DFT results

Formula  Space group  System  Functional  Result
BaSnS2  -  thin (010)-oriented layer, thickness: approx. 12 Å  DFT-PBEsol  lattice parameter a 6.063 Å; cell parameter along the b axis 6.213 Å; mean nearest-neighbour (NN) spacing 2.683 Å; geometric thickness (center to center of the outermost atoms) 9.118 Å
CuSnO2  P4mm  sheet, 1 layer  PBE+D3(BJ)  formation energy -0.73 eV atom⁻¹
SrCaN  P2/m  (110) surface, 9.5 Å film  PET-OMat-S (machine-learned potential)  surface energy γ 0.38 J m-2
(11-20)-oriented Cd2Hg2SeTe3 surface  R3m, No. 160  11.6 Å thin film  RPBE  EA 4.34 eV